First-principles data

We ran hybrid DFT (HSE06) on C on Si's site next to Zn on Si's site in diamond cubic Si [Fd-3m] (charge 0, spin 1, about C3v symmetry, nucleus: Si with 4 Si at 2.35 to 2.37 Å, 2.35 Å from the atom with the most spin, mean of 6 alike) and found that its net spin on the atom (in its Voronoi cell) is 0.043 electrons, its net s spin on the atom (in its PAW sphere) is 0.001 electrons, its net p spin on the atom (in its PAW sphere) is 0.015 electrons and its net d spin on the atom (in its PAW sphere) is 0.003 electrons.
We ran DD-PBE0 on HSE06 geometries on an arsenic-for-silicon substitution next to the carbon vacancy in 4H-silicon carbide (4H polytype, charge 0, spin 1/2, on the hexagonal site of Si and the quasi-cubic site of C, about Cs symmetry, nucleus: Si with 4 C at 1.88 to 1.89 Å, 3.05 Å from the atom with the most spin) and found that its net spin on the atom (in its Voronoi cell) is 0.017 electrons.
We ran r²SCAN on HSE06 geometries on C on Si's site next to interstitial O in β-Si3N4 [P63/m] (charge -1, spin 1/2, about C1 symmetry, nucleus: Si with 4 N at 1.71 to 1.74 Å, 1.71 Å from the atom with the most spin) (remark: this charge is never the stable one) and found that its net spin on the atom (in its Voronoi cell) is 0.010 electrons.
We ran hybrid DFT (HSE06) on an oxygen self-interstitial next to an oxygen self-interstitial in α-quartz silica (charge +1, spin 1/2, about C2 symmetry, nucleus: Si with 4 O at 1.60 to 1.62 Å, 3.59 Å from the atom with the most spin, mean of 2 alike) and found that its net spin on the atom (in its Voronoi cell) is 0.000 electrons.
When an oxygen divacancy in sinoite (disilicon dinitride oxide) (charge +1, spin 1/2, about Cs symmetry, nucleus: Si with 1 O at 1.63 Å and 3 N at 1.71 to 1.76 Å, 2.94 Å from the atom with the most spin, mean of 2 alike) is calculated with r²SCAN on HSE06 geometries (remark: this charge is never the stable one), the net spin on the atom (in its Voronoi cell) is 0.004 electrons.
When a fluorine-for-oxygen substitution next to a hydrogen interstitial defect in monoclinic hafnia [No. 14] (charge +1, spin 1/2, on the O site with 3 Hf at a mean 2.08 Å, about C1 symmetry, nucleus: Hf with 7 O at 2.05 to 2.24 Å, 3.34 Å from the atom with the most spin) is calculated with DD-PBE0 on HSE06 geometries (remark: this charge is never the stable one), the net spin on the atom (in its Voronoi cell) is 0.030 electrons.
When a phosphorus-for-oxygen substitution in periclase (magnesium oxide) (charge +2, spin 1/2, about C2 symmetry, nucleus: P with 1 O at 1.74 Å and 4 Mg at 2.24 to 2.41 Å, part of the defect and with the most spin) is calculated with hybrid DFT (HSE06) (remark: this charge is never the stable one), the net spin on the atom (in its Voronoi cell) is 0.574 electrons, the net s spin on the atom (in its PAW sphere) is 0.011 electrons, the net p spin on the atom (in its PAW sphere) is 0.381 electrons and the net d spin on the atom (in its PAW sphere) is 0.007 electrons.
When a fluorine-for-oxygen substitution in rutile (titanium dioxide) (charge 0, spin 1/2, about Cs symmetry, nucleus: Ti with 5 O at 1.98 to 2.04 Å and 1 F at 2.08 Å, with the most spin) is calculated with PBEsol on HSE06 geometries, the net spin on the atom (in its Voronoi cell) is 0.418 electrons.
We ran PBEsol on HSE06 geometries on a carbon-for-oxygen substitution next to a hydrogen interstitial defect in monoclinic zirconium dioxide (charge 0, spin 1/2, on the O site with 3 Zr at a mean 2.09 Å, about C1 symmetry, nucleus: Zr with 6 O at 2.10 to 2.24 Å, 1 C at 2.21 Å and 1 H at 2.25 Å, 2.21 Å from the atom with the most spin) (remark: this charge is never the stable one) and found that its net spin on the atom (in its Voronoi cell) is 0.017 electrons.
We ran r²SCAN on HSE06 geometries on a vacancy of La next to a vacancy of O in hexagonal La2O3 [P-3m1] (charge -2, spin 1/2, on the O site with 4 La at a mean 2.39 Å, about Cs symmetry, nucleus: La with 7 O at 2.37 to 2.73 Å, 6.17 Å from the atom with the most spin) and found that its net spin on the atom (in its Voronoi cell) is 0.017 electrons.